DFT results

At the r2SCAN level, a neutral Cd-on-Te antisite (site 1 of 6) in Cd3Hg2ZnTe6 (Pm) (24-atom cell) shows an average displacement of first-nearest-neighbor atoms away from the defect site of -0.091 angstrom and a max. displacement of host atoms of 1.901 angstrom.

According to r2SCAN, neutral antisite Ga on the Mg sublattice in tetragonal MgPd2Ga (P4/mmm, tetragonal) (32-atom cell) has an average displacement of first-nearest-neighbor atoms away from the defect site of -0.026 angstrom and a max. displacement of host atoms of 0.071 angstrom.

At the PBEsol level, cubic ScPtCuSn (F-43m, cubic) shows a N(E) within ~0.4 eV of EF of 0.348 states/eV per atom.

According to PBEsol+DMFT, orthorhombic Mg3MoN3 (Cmcm, orthorhombic) has a largest persistent d-electron local moment in the paramagnet of 0.067 μB, a maximum instantaneous local moment of a d shell of 1.686 μB and a mass enhancement m*/m of 1.107.

At the HISS level, the (100) surface of Pb3Sn2SeTe4 (Imm2) (8.9 Å film) shows a valence band maximum below the vacuum level of 4.83 eV.

According to HSE06, neutral antisite Al on the Cu sublattice (next to 6 Al, 4 Cu and 2 Ni) in monoclinic NiCu5Al4 (Cm, monoclinic) (30-atom cell, from the pure elements) (remark: doubtful: it includes the strain energy of another functional's geometry) has an energy of formation of 0.08 eV.

According to r2SCAN, hexagonal CaLaPt4In2(11-20) surface (P-6m2, hexagonal) (11.5 Å film) has a calculated VBM–CBM gap of 0.00 eV.

According to PET-OMAD-S (machine-learned potential), rhombohedral Ga4AlPSb4 (R3m, rhombohedral) has a bulk modulus of 52 GPa.

According to HSE06, a (100) film of Mn3Ga2Al2 (about 8 Å thick (on the ordered crystal's own axes)) (remark: doubtful) has a work function of 4.48 eV.

At the PET-OMAD-S (machine-learned potential) level, infinite-layer SrCuO2 (P4/mmm) shows a C44 of 48.68 GPa, a Voigt-Reuss-Hill Poisson ratio ν_VRH of 0.268, a longitudinal sound velocity vl (polycrystalline) of 5.933 km/s, a shear sound speed (polycrystalline) of 3.341 km/s and a ΘD (elastic) of 471.4 K.

At the r2SCAN level, monoclinic Ag2Zn8Ga(100) surface (C2/m, monoclinic) (6.7 Å film) shows a nearest-neighbor distance averaged over all atoms of 2.550 angstrom, a film thickness (nucleus to nucleus) of 4.798 angstrom and a closest atom–atom distance of 2.499 angstrom.

At the r²SCAN+rVV10 level, a Cu dopant on an Ir site (next to 2 In and 10 Ir) in tetragonal Ir8In (I4/mmm, tetragonal) (1 in 24) (remark: doubtful: it includes the strain energy of another functional's geometry) shows a substitution energy of 0.05 eV.

At the r2SCAN level, a neutral Te monovacancy in rhombohedral PdTe (R-3m, rhombohedral) (28-atom cell, Te-rich) (remark: doubtful: it includes the strain energy of another functional's geometry) shows an energy of formation of 1.27 eV.

According to r2SCAN, tetragonal CdZn4O5(100) surface (I-4, tetragonal) (11.0 Å film) has an electron affinity χ of 4.98 eV.

According to PBEsol, triclinic K2H2SSe (P-1, triclinic) has a formation energy of -0.74 eV/atom.

According to r²SCAN+rVV10, the (110) surface of Pt2Ni3 (I4/mmm) (3.8 Å film) has a net magnetic moment μ of 0.71 μB per atom.

At the HSE06 level, the (110) surface of Y2ZrSb3 (I4/mmm) (12.0 Å film) shows a calculated VBM–CBM gap of 0.00 eV.

At the PBEsol level, hexagonal MoCo5 (P-62m, hexagonal) shows a C13 of 160.3 GPa, a C33 of 509.8 GPa, a C44 of 121.2 GPa, a maximum spin magnetic moment on a single atom of 0.881 μB, a Voigt-Reuss-Hill Poisson ratio ν_VRH of 0.291 and a longitudinal sound velocity vl (polycrystalline) of 6.681 km/s.

According to AM05, a Hf dopant on a W site (next to 4 Ta and 4 W) in rhombohedral Ta2W5 (R-3m, rhombohedral) (1 in 20) (remark: doubtful: it includes the strain energy of another functional's geometry) has a substitution energy of 0.67 eV.

According to PBEsol, tetragonal Sc2NiIn (P4/mmm, tetragonal) has a formation energy of -0.51 eV/atom.

At the r²SCAN+D3(BJ) level, a neutral Nb interstitial in trigonal Hf3NbS8 (P-3m1, trigonal) (36-atom cell, from the pure elements) (remark: doubtful: the cells may differ in a second way, such as a distortion that only some of them made, so their differences needn't come from the stated change) shows an energy of formation of -1.72 eV.

According to HSE06, a Ga dopant on an Al site (6-fold site) in trigonal Pt2Al3 (P-3m1, trigonal) (1 in 27) (remark: doubtful: it includes the strain energy of another functional's geometry) has a substitution energy of 0.71 eV.

According to SevenNet-l3i5 (machine-learned potential), cubic HfZr3Mn4Rh4Ge4 (P-43m, cubic) has a formation energy of -0.50 eV/atom.

At the HISS level, an Au dopant on a Cu site in a sheet of Cu2CrS4 (1 in 8) shows an electron affinity χ of 4.70 eV.

At the HSE06+SOC level, a Ge dopant on a N site in rhombohedral Ba2AuN (R-3m, rhombohedral) (1 in 13) (remark: doubtful) shows a calculated largest energy gap near the Fermi level of 0.658 eV and a calculated electronic gap between occupied and empty levels of 0.658 eV.

At the LDA level, monoclinic Y6Si2CI6 (C2/m, monoclinic) shows a cell volume per atom of 28.6 Å3/atom.

According to HSE06, a neutral Te monovacancy (site 3 of 3) in monoclinic Sc5AsTe5 (C2/m, monoclinic) (33-atom cell, from the pure elements) (remark: doubtful: it includes the strain energy of another functional's geometry) has an energy of formation of 3.82 eV.

At the LDA level, rhombohedral LiBaSr3B3N6 (R-3m, rhombohedral) (remark: doubtful: it includes the strain energy of another functional's geometry) shows a mixing enthalpy with respect to Im-3m LiSr4B3N6 and Im-3m LiBa4B3N6 of -4.065 meV atom⁻¹.

According to HISS, tetragonal Ti2MnIn(110) surface (P4/mmm, tetragonal) (8.5 Å film) (remark: doubtful: it includes the strain energy of another functional's geometry) has a specific surface energy of 2.07 J m-2.

According to r2SCAN, a neutral N vacancy (site 2 of 7) in InGa2Al4N7 (R3m) (42-atom cell) has an average displacement of first-nearest-neighbor atoms away from the defect site of 0.026 angstrom and a max. displacement of host atoms of 0.057 angstrom.

At the sX-LDA level, α′-Ag3In(111) surface (Pm-3m, cubic) (7.2 Å film) (remark: doubtful: it includes the strain energy of another functional's geometry) shows a specific surface energy of 0.72 J m-2.

According to LDA, a 2D sheet of monoclinic NbMo2Se6 (Cm, monoclinic) (1 layer) has a N(E) within ~0.2 eV of EF of 0.511 states/eV per atom.